DFT results

the lanthanum yttrium rhodium germanide La2YRh4Ge3 (P-4m2, tetragonal) was studied in r²SCAN (remark: metallic, and in good metals electrons carry most of the heat), where its bulk over shear modulus equals 3.38, its longitudinal sound speed equals 4.51 km/s, its transverse sound speed equals 2.08 km/s, its mean sound speed equals 2.34 km/s, its Debye temperature equals 258 K and its minimum lattice thermal conductivity equals 0.66 W/(m K).

Within r²SCAN, the scandium manganese palladium germanide Sc3Mn2PdGe3 (Amm2, orthorhombic) (remark: metallic, and in good metals electrons carry most of the heat) is found to have a bulk over shear modulus of 1.57, a longitudinal sound speed of 5.61 km/s, a transverse sound speed of 3.29 km/s, a mean sound speed of 3.65 km/s, a Debye temperature of 420 K and a minimum lattice thermal conductivity of 1.0 W/(m K).

Within r2SCAN+rVV10, Ir1 La3 N1 Se1 (P2_1/m, monoclinic) (remark: metallic, and in good metals electrons carry most of the heat) is found to have a bulk over shear modulus of 2.04, a longitudinal sound speed of 3.41 km/s, a transverse sound speed of 1.86 km/s, a mean sound speed of 2.07 km/s, a Debye temperature of 203 K and a minimum lattice thermal conductivity of 0.43 W/(m K).

the titanium iron silicide TiFeSi2 (Pbam, orthorhombic) was studied in r²SCAN (remark: metallic, and in good metals electrons carry most of the heat), where its bulk over shear modulus equals 1.41, its longitudinal sound speed equals 7.90 km/s, its transverse sound speed equals 4.77 km/s, its mean sound speed equals 5.27 km/s, its Debye temperature equals 671 K and its minimum lattice thermal conductivity equals 1.8 W/(m K).

Within r²SCAN, La6Ag5Al intermetallic (Cmmm, orthorhombic) (remark: metallic, and in good metals electrons carry most of the heat) is found to have a bulk over shear modulus of 3.07, a longitudinal sound speed of 3.31 km/s, a transverse sound speed of 1.58 km/s, a mean sound speed of 1.77 km/s, a Debye temperature of 174 K and a minimum lattice thermal conductivity of 0.39 W/(m K).

O1 S2 Tb2 (P2_1/c, monoclinic) was studied in r²SCAN, where its bulk over shear modulus equals 2.10, its longitudinal sound speed equals 4.87 km/s, its transverse sound speed equals 2.63 km/s, its mean sound speed equals 2.93 km/s, its Debye temperature equals 324 K and its minimum lattice thermal conductivity equals 0.78 W/(m K).

MnNbMoO6 (P42nm) was studied in r2SCAN+U, where its bulk over shear modulus equals 2.30, its longitudinal sound speed equals 7.19 km/s, its transverse sound speed equals 3.77 km/s, its mean sound speed equals 4.22 km/s, its Debye temperature equals 555 K and its minimum lattice thermal conductivity equals 1.6 W/(m K).

Within r2SCAN+rVV10, La6PtP2Se3 (C2/m) (remark: metallic, and in good metals electrons carry most of the heat) is found to have a bulk over shear modulus of 2.10, a longitudinal sound speed of 4.25 km/s, a transverse sound speed of 2.29 km/s, a mean sound speed of 2.56 km/s, a Debye temperature of 251 K and a minimum lattice thermal conductivity of 0.53 W/(m K).

Within r²SCAN, Rh4IrPt7 (P-3m1) (remark: metallic, and in good metals electrons carry most of the heat) is found to have a bulk over shear modulus of 2.86, a longitudinal sound speed of 4.74 km/s, a transverse sound speed of 2.31 km/s, a mean sound speed of 2.60 km/s, a Debye temperature of 316 K and a minimum lattice thermal conductivity of 0.87 W/(m K).

W3MoTe8 (P-6m2) was studied in r2SCAN+rVV10, where its bulk over shear modulus equals 1.26, its longitudinal sound speed equals 3.03 km/s, its transverse sound speed equals 1.88 km/s, its mean sound speed equals 2.07 km/s, its Debye temperature equals 209 K and its minimum lattice thermal conductivity equals 0.43 W/(m K).

Within r²SCAN, LaZrSbO6 (P-31c) is found to have a bulk over shear modulus of 2.45, a longitudinal sound speed of 6.09 km/s, a transverse sound speed of 3.13 km/s, a mean sound speed of 3.51 km/s, a Debye temperature of 428 K and a minimum lattice thermal conductivity of 1.2 W/(m K).

SrMg5Ga2 intermetallic (Immm, orthorhombic) was studied in r²SCAN (remark: metallic, and in good metals electrons carry most of the heat), where its bulk over shear modulus equals 1.56, its longitudinal sound speed equals 5.03 km/s, its transverse sound speed equals 2.95 km/s, its mean sound speed equals 3.28 km/s, its Debye temperature equals 338 K and its minimum lattice thermal conductivity equals 0.73 W/(m K).

Within r2SCAN+rVV10, C12H14BrCuN2 (P-1, triclinic) is found to have a bulk over shear modulus of 2.73, a longitudinal sound speed of 3.28 km/s, a transverse sound speed of 1.63 km/s, a mean sound speed of 1.82 km/s, a Debye temperature of 254 K and a minimum lattice thermal conductivity of 0.80 W/(m K).

the calcium magnesium silicide CaMg2Si2 (I4/mmm, tetragonal) was studied in r²SCAN (remark: metallic, and in good metals electrons carry most of the heat), where its bulk over shear modulus equals 1.62, its longitudinal sound speed equals 6.87 km/s, its transverse sound speed equals 4.00 km/s, its mean sound speed equals 4.43 km/s, its Debye temperature equals 476 K and its minimum lattice thermal conductivity equals 1.1 W/(m K).

HfTa2Fe9 intermetallic (R-3m, rhombohedral) was studied in r²SCAN (remark: metallic, and in good metals electrons carry most of the heat), where its bulk over shear modulus equals 1.78, its longitudinal sound speed equals 5.44 km/s, its transverse sound speed equals 3.08 km/s, its mean sound speed equals 3.43 km/s, its Debye temperature equals 429 K and its minimum lattice thermal conductivity equals 1.1 W/(m K).

Within r²SCAN, HfNb3 intermetallic (Immm, orthorhombic) (remark: metallic, and in good metals electrons carry most of the heat) is found to have a bulk over shear modulus of 3.67, a longitudinal sound speed of 4.53 km/s, a transverse sound speed of 2.03 km/s, a mean sound speed of 2.29 km/s, a Debye temperature of 255 K and a minimum lattice thermal conductivity of 0.67 W/(m K).

Within r²SCAN, CuAu2Zn6 intermetallic (C2/m, monoclinic) (remark: metallic, and in good metals electrons carry most of the heat) is found to have a bulk over shear modulus of 3.36, a longitudinal sound speed of 3.95 km/s, a transverse sound speed of 1.82 km/s, a mean sound speed of 2.06 km/s, a Debye temperature of 252 K and a minimum lattice thermal conductivity of 0.72 W/(m K).

Within r2SCAN+rVV10, C16H4N2S2F6 (P-1, triclinic) is found to have a bulk over shear modulus of 2.12, a longitudinal sound speed of 3.64 km/s, a transverse sound speed of 1.96 km/s, a mean sound speed of 2.18 km/s, a Debye temperature of 288 K and a minimum lattice thermal conductivity of 0.83 W/(m K).

Ni6InAl (P4/mmm) was studied in r²SCAN (remark: metallic, and in good metals electrons carry most of the heat), where its bulk over shear modulus equals 2.23, its longitudinal sound speed equals 5.86 km/s, its transverse sound speed equals 3.10 km/s, its mean sound speed equals 3.47 km/s, its Debye temperature equals 453 K and its minimum lattice thermal conductivity equals 1.3 W/(m K).

the potassium palladium oxide KPd2O3 (R-3m, rhombohedral) was studied in r²SCAN, where its bulk over shear modulus equals 2.28, its longitudinal sound speed equals 4.72 km/s, its transverse sound speed equals 2.48 km/s, its mean sound speed equals 2.78 km/s, its Debye temperature equals 324 K and its minimum lattice thermal conductivity equals 0.83 W/(m K).

ScAl3Ge3 (R-3) was studied in r²SCAN (remark: metallic, and in good metals electrons carry most of the heat), where its bulk over shear modulus equals 1.58, its longitudinal sound speed equals 5.65 km/s, its transverse sound speed equals 3.31 km/s, its mean sound speed equals 3.67 km/s, its Debye temperature equals 400 K and its minimum lattice thermal conductivity equals 0.91 W/(m K).

MoMn4Zn intermetallic (F-43m, cubic) was studied in r²SCAN (remark: metallic, and in good metals electrons carry most of the heat), where its bulk over shear modulus equals 1.48, its longitudinal sound speed equals 5.35 km/s, its transverse sound speed equals 3.19 km/s, its mean sound speed equals 3.53 km/s, its Debye temperature equals 449 K and its minimum lattice thermal conductivity equals 1.2 W/(m K).

Al3BC (P63/mmc) was studied in r²SCAN, where its bulk over shear modulus equals 1.08, its longitudinal sound speed equals 10.9 km/s, its transverse sound speed equals 7.04 km/s, its mean sound speed equals 7.73 km/s, its Debye temperature equals 1003 K and its minimum lattice thermal conductivity equals 2.6 W/(m K).

Within r²SCAN, Ti3VRh12 intermetallic (P4/mmm, tetragonal) (remark: metallic, and in good metals electrons carry most of the heat) is found to have a bulk over shear modulus of 1.75, a longitudinal sound speed of 6.52 km/s, a transverse sound speed of 3.71 km/s, a mean sound speed of 4.13 km/s, a Debye temperature of 512 K and a minimum lattice thermal conductivity of 1.3 W/(m K).